DFT results

the reaction MoCp(CO)2(NO)* + O* → Mo(CO)2(NO)* + cyclo[CH(O)CHCHCHCH]* on Mo(111) was studied in rev-vdW-DF2 (remark: this method puts whole depositions too far uphill), where its reaction energy (each species adsorbed separately) equals 1.22 eV. A Zn atom (bonded to 3 O; to 4 O without the defect; 2.57 Å from the defect) at interstitial H (charge -1; as a hydroxyl; nearest metals Zn at 2.1 Å, Ga at 2.4 Å, In at 2.5 Å, Zn at 2.6 Å and Zn at 2.7 Å) in InGaZnO4 in the amorphous state was studied in r2SCAN meta-GGA (remark: such values missed their lab check; a learned potential made the glass; metals trap two of the electrons, and in HSE06 such forms are almost never as stable as charge +1; includes a lasting rearrangement of the glass; the sign means little, as η is near 1), where its quadrupole coupling C_Q of ⁶⁷Zn equals -14.3 MHz and its field-gradient asymmetry η equals 0.98. Within G0W0@r2SCAN + r2SCAN relaxation energies, C on Zn's site in zinc-blende ZnSe (F-43m) (remark: the host's gap may be too narrow; not converged with the cell's size; not checked against measurements) is found to have a transition level above valence band (+2/+1) of 1.00 eV, a transition level above valence band (+1/0) of 1.44 eV and a transition level above valence band (0/-1) of 2.23 eV. Within r2SCAN-D4//PBE0-D3(BJ), the gas-phase reaction BiH2(NiPr2) → BiH + HNiPr2 (remark: not checked against measurements; the products need a change of spin) is found to have an activation enthalpy at 298 K (one step) of 116.4 kJ/mol. V_O defect in a stack of m-HfO2(010) sandwiched between TiN(001) electrodes, with added O at an areal density of 7.5 nm⁻² (1.6 Å from the outermost atomic plane of the electrode at interface 1, coordinated by 1 Hf and 1 Ti, 9.4×10¹³ cm⁻²) was studied in LAK (remark: one site in one model; only metastable here), where its number of Bader electrons that the electrode gains from the defect equals 0.91. The etch step (*O)3SiH + HCl(g) → (*O)2SiHCl + *OH (HCl breaking the Si-O back bond) on α-cristobalite SiO2(101) with 4.9 Si-H per nm² (1.63 nm² cell) was studied in RPBE//r2SCAN+rVV10 (remark: r2SCAN+rVV10 missed its lab check on barriers), where its activation barrier (from the adsorbed state) equals 1.30 eV, its transition-state energy (relative to the separated reactants) equals 1.37 eV, its reverse barrier equals 0.23 eV and its overall barrier (largest rise from any state to a later one) equals 1.37 eV. Within r2SCAN meta-GGA, interstitial H in α-Al2O3 (R-3c) (charge +1, atom: O with 1 H at 1.00 Å and 4 Al at 1.93 to 2.19 Å, 1.0 Å from the defect) is found to have a Bader charge of O (ground state) of -1.58 e and a change in the Bader charge of O (from the perfect crystal) of 0.09 e. Within HSE06 hybrid DFT, a Pb substitutional on Si (Pb_Si) in beta-trisilicon tetranitride (P6_3/m, no. 176) (most stable configuration of each charge state) (remark: not checked against measurements) is found to have a relaxation volume (charge 0) of 14.5 Å³, a slope of the formation energy with tensile biaxial strain in the (001) plane (charge 0) of -347 meV/%, a slope of the formation energy with tensile strain under uniaxial stress along [100] (charge 0, minimum over orientations) of -122 meV/% and a slope of the formation energy with tensile strain under uniaxial stress along [100] (charge 0, maximum over orientations) of -72 meV/%. Within r2SCAN + Boltzmann transport with a constant mean free path, Y5Si3H (P6_3/mcm, no. 193) (r²SCAN geometry) (remark: this method missed its lab check; a lower, magnetic state may exist; the mean Hall coefficient's sign depends on the scattering that is assumed; the bands' parts of the mean Hall coefficient nearly cancel, so unequal scattering could change even its sign; so anisotropic that a polycrystal's value can lie far from the mean) is found to have an ordinary weak-field Hall coefficient at 295 K (negative if electron-like) (field along a) of -9.28 ×10⁻¹⁰ m³/C, an ordinary weak-field Hall coefficient at 295 K (negative if electron-like) (field along c) of 28.5 ×10⁻¹⁰ m³/C and an ordinary weak-field Hall coefficient at 295 K (negative if electron-like) (averaged over directions) of 3.30 ×10⁻¹⁰ m³/C. Within r2SCAN+rVV10//rev-vdW-DF2, SiH3N(CH3)2_ads → SiH2N(CH3)2_ads + H_ads on silicon-terminated tetragonal MoSi2(112) (remark: the same calculation in rev-vdW-DF2 missed its lab check; the saddle has no imaginary mode on a rigid slab) is found to have an activation barrier from the adsorbed reactant of 0.48 eV and an energy of the transition state relative to the gas-phase reactant of -0.90 eV. interstitial N in a TaN(001)/a-SiO2/TaN(001) stack with an excess of 4.0 O per nm² (N = 8.0×10¹³ cm⁻², 2.0 Å from the electrode's outermost plane at interface 1) was studied in HSE06 hybrid DFT (remark: one site in one model; includes a wider rearrangement of the stack; another form of the defect shifts it differently; only its sign was checked against measurements), where its shift of the electron barrier (positive if the effective work function rises) equals 0.34 eV. lone sodium adatom on suspended monolayer graphene with a subnanometre pore of one missing C6 ring, its 6 rim atoms replaced by nitrogen (at the relaxed adatom position) was studied in r2SCAN+rVV10 (remark: this method missed its lab check), where its distance from the sheet's mid-plane equals 0.00 Å. Within r2SCAN + Boltzmann transport with a constant relaxation time, CuZr (P2_1/m, no. 11) (r2SCAN-optimized geometry with lattice parameters a < b < c) (remark: this method missed its lab check on Hall coefficients for a constant mean free path; the lattice has imaginary phonons at 295 K in one or more functionals; the mean Hall coefficient's sign depends on the scattering that is assumed) is found to have an ordinary weak-field Hall coefficient at 295 K (negative if electron-like) (averaged over directions) of -0.584 ×10⁻¹⁰ m³/C. Within r2SCAN meta-GGA, a Si dangling bond with mixed back-bonding (two C, one N) near nitrided-SiO2-covered 4H-SiC(11-20) (site 0.7 Å into 4H-SiC from slab interface 2) (remark: one site in one model; shallow levels aren't counted) is found to have a stable charge with the Fermi level at the VBM of 4H-SiC of 1 e and a stable charge with the Fermi level at the CBM of 4H-SiC of -1 e. Within rev-vdW-DF2//r2SCAN+rVV10, Hf(OMe)4 adsorbed on hydroxylated monoclinic HfO2(-111), with 2.3 terminal OH and 2.3 bridging OH per nm² (undissociated, 0.76 molecules/nm²) (remark: not checked against measurements; counts from the monomer, though the vapour can be largely dimers; a bond of the surface opens) is found to have an adsorption energy (negative if bound) of -3.62 eV. An O substitutional on Se (O_Se) in 2H-tungsten(IV) selenide (2H polytype, at the measured lattice, charge 0, C3v symmetry, local vibrational mode: the 3rd highest of 3, mostly of atoms other than the defect's O, in a phonon gap) was studied in r2SCAN meta-GGA, where its share of the mode's kinetic energy (on a W 2.07 Å from the defect's O, the highest in share of 3 such) equals 0.22, its share of the mode's kinetic energy (on a W 2.07 Å from the defect's O, the 2nd highest in share of 3 such) equals 0.21, its share of the mode's kinetic energy (on a W 2.07 Å from the defect's O, the 3rd highest in share of 3 such) equals 0.19 and its share of the mode's kinetic energy (on a nearby Se) equals 0.06. Pca2₁ ZrO2 ((001) film, ε_biax = -1%, homogeneous ferroelectric switching, layer-swapping path (polar to spacer, spacer to polar)) was studied in RPA@r2SCAN on r2SCAN+rVV10 geometries (remark: not checked against measurements), where its switching barrier equals 47.4 meV per formula unit. Within r2SCAN (VASP), C substituting for Sb at an intrinsic stacking fault (ISF) on (111) in indium(III) antimonide (F-43m, no. 216) (charge state -1) is found to have a Bader charge of C (on the site nearest the fault plane) of -1.1 e, a shortest C-In distance (on the site nearest the fault plane) of 2.281 Å, a displacement of C off its site (on the site nearest the fault plane) of 0.02 Å, a Bader charge of C (far from the fault) of -1.1 e, a shortest C-In distance (far from the fault) of 2.282 Å and a displacement of C off its site (far from the fault) of 0.00 Å. Within CCSD(T)//PBE0-D3(BJ), the gas-phase reaction Co(acac)(C2H4)2 → Co(C2H4)2 + acac (acac: acetylacetonato) (remark: not checked against measurements; a ground state's spin is unsure; the program warned about an electronic state) is found to have a bond dissociation enthalpy at 298 K of 336.4 kJ/mol. C3H2O4²⁻ coordination to aqueous [Ru(C3H2O4)(H2O)4]⁺ forming [Ru(C3H2O4)2(H2O)2]⁻ with loss of 2 H2O (ligand, in any protonation state: malonate) was studied in r2SCAN-D4/SMD//B3LYP-D4 with 12 explicit outer waters (remark: the same calculation in ωB97M-V/SMD missed its lab check; the method's mean absolute error on like measurements is 1.9 log units), where its log10 of the binding constant at 25 °C equals 6.4. Within PBEsol ΔSCF on r2SCAN+rVV10 geometries, an N atom (bonded to 4 W of the surface) of adsorbed atomic N on pristine tungsten (110) substrate (θ = 0.88 nm⁻²) (remark: not checked against measurements) is found to have a core-level N 1s binding-energy shift (relative to N bonded to 3 H in gaseous NH3, after adding the adsorbate-free surface's work function) of -3.61 eV. Within r2SCAN meta-GGA, a regular Zn-O bond near the interface of amorphous HfO2 on amorphous InGaZnO4 (0.4 Å into the amorphous HfO2 from interface 1, total charge 0, reaction: among the atoms of Zn-O + HF, a step that breaks Ga-O, Ga-O, Zn-O, Zn-O, O-H, Hf-O and Hf-O and forms Zn-O, O-H and Hf-O) (remark: one path at one site in one model; a more direct path may be much lower; more than one step, with one saddle converged; not checked against measurements) is found to have an energy of the transition state relative to the neutral site alone and HF in the gas of 0.60 eV. Within ωB97M-V without VV10//ωB97X-D3(BJ), gaseous Sc(NH2)2 (name: diamidoscandium) (remark: not checked against measurements) is found to have a mean static electronic polarizability of 15.9 Å³. Within r2SCAN-D4/SMD//B3LYP-D4, Si–N bond cleavage by F⁻ in the silicon nitride cluster model Si(NHSiH3)(NH2)2-NH2 in aqueous solution (associative attack at 1 molar etchant, with 3 more water molecules included explicitly) (remark: this method missed its lab check) is found to have a Gibbs energy of the reactant complex relative to the separated reactants (25 °C) of 18.8 kJ/mol, a Gibbs energy of the first transition state relative to the separated reactants (Si-F forms, 25 °C) of 63.0 kJ/mol, a Gibbs energy of the first intermediate relative to the separated reactants (adduct, 25 °C) of 34.4 kJ/mol, a Gibbs energy of the second transition state relative to the separated reactants (H transfer, 25 °C) of 32.6 kJ/mol, a Gibbs energy of the second intermediate relative to the separated reactants (adduct, 25 °C) of 24.7 kJ/mol and a Gibbs energy of the third transition state relative to the separated reactants (Si-N breaks, 25 °C) of 48.2 kJ/mol. Interstitial Cu (Cu_i) diffusion in zinc blende ZnS (F-43m, no. 216) (path: the lowest for long-range travel, charge +1) was studied in HSE06 hybrid DFT (remark: a loosely converged saddle; not checked against measurements), where its migration barrier equals 0.49 eV, its migration volume (positive if pressure raises the barrier) equals -2.5 Å³, its slope of the migration barrier with tensile biaxial strain in the (001) plane (minimum over orientations) equals 9 meV/%, its slope of the migration barrier with tensile biaxial strain in the (001) plane (maximum over orientations) equals 10 meV/%, its slope of the migration barrier with tensile strain under uniaxial stress along [110] (minimum over orientations) equals 4 meV/% and its slope of the migration barrier with tensile strain under uniaxial stress along [110] (maximum over orientations) equals 6 meV/%. gaseous HOCH2CH2OH (name: ethylene glycol) was studied in binary-encounter-Bethe (BEB) theory on Hartree-Fock orbitals with an ωB97M-V threshold (remark: not checked against measurements), where its total electron-impact ionization cross section at 100 eV equals 8.44 Å², its total electron-impact ionization cross section at 200 eV equals 7.10 Å², its total electron-impact ionization cross section at 500 eV equals 4.35 Å² and its total electron-impact ionization cross section at 1000 eV equals 2.68 Å². polar orthorhombic (Pca21) HfO2 with Sm on 12.5% of the cation sites and compensating vacancies on 3.12% of the O sites (zero stress, single Hf28Sm4O62 SQS, single domain, axis 1 ∥ long axis, axis 3 ∥ P (fluorite reference)) was studied in r2SCAN+rVV10 (remark: not checked against measurements), where its piezoelectric constant d33 equals -1.6 pm/V, its piezoelectric constant d31 equals 1.6 pm/V, its piezoelectric constant d32 equals -3.0 pm/V, its piezoelectric constant d15 equals 4.0 pm/V, its piezoelectric constant d24 equals 8.2 pm/V and its piezoelectric constant d33,f of a clamped film (along c) equals -2.17 pm/V. Within ωB97X-D3(BJ), the gas-phase formation of Ta(SiH3)F4 and SiH3F from TaF5 and Si2H6 by silylation is found to have a Ta-F distance (reacting bond in the first reactant) of 1.85 Å, a Ta-F Mayer bond order (reacting bond in the first reactant) of 1.07, a Hirshfeld charge on the Ta in the first reactant of 1.04 e, a Si-Si distance (reacting bond in the second reactant) of 2.33 Å, a Si-Si Mayer bond order (reacting bond in the second reactant) of 0.95 and a Hirshfeld charge on the Si at the reaction site in the second reactant of 0.2 e. Within r2SCAN meta-GGA, Mn on Pt's site at the intrinsic stacking fault on (111) in Pt (Fm-3m) is found to have a Bader charge of Mn (on the site nearest the fault plane) of 1.13 e, a distance from Mn to its nearest atom (on the site nearest the fault plane) of 2.762 Å, a Bader charge of Mn (far from the fault) of 1.13 e, a distance from Mn to its nearest atom (far from the fault) of 2.753 Å and a relaxation volume (far from the fault) of -1.1 Å³. A Br atom (in HBr; bonded to H; accepting an H bond from O) of reacted HBr (split into Br (with no bond to the surface) and H (on O)) on silicon (100) surface (2×1) whose dimers each carry one hydrogen atom and one OH group, with all the groups on the same side of the row (θ = 0.85 nm⁻²) was studied in r2SCAN ΔSCF on r2SCAN+rVV10 geometries (remark: not checked against measurements; other products may be lower), where its core-level Br 3d5/2 binding-energy shift (relative to Br bonded to H in gaseous HBr) equals -4.56 eV, its initial-state part of the Br 3d5/2 shift (relative to Br bonded to H in gaseous HBr) equals -1.97 eV and its final-state (screening) part of the Br 3d5/2 shift (relative to Br bonded to H in gaseous HBr) equals -2.59 eV. Within r2SCAN+rVV10//rev-vdW-DF2, the elementary step Me-amd_ads + HCOOH_ads → HMe-amd_ads + HCOO_ads on the (10-11) facet of Ru (HMe-amd: N,N'-dimethylacetamidine, Me-amd: N,N'-dimethylacetamidinate) (remark: the same calculation in rev-vdW-DF2 missed its lab check) is found to have an activation barrier from the separately adsorbed reactants of 0.62 eV. Within r2SCAN+rVV10 + transition-state theory with a kT/h prefactor, vacant O site near the boundary between non-crystalline Al2O3 and non-crystalline In3GaZn2O8 (6.6 Å into the amorphous In3GaZn2O8 from interface 2, total charge 0, reaction: the O vacancy + H2 → 2 H on its cations) (remark: one path at one site in one model; the H2 is bound to the site; an end point may not be fully relaxed; more than one step, with one saddle converged; not checked against measurements) is found to have a log10 of the zero-point-corrected reverse rate per second (at 125 °C) of 1.0 and a log10 of the zero-point-corrected reverse rate per second (at 400 °C) of 6.1.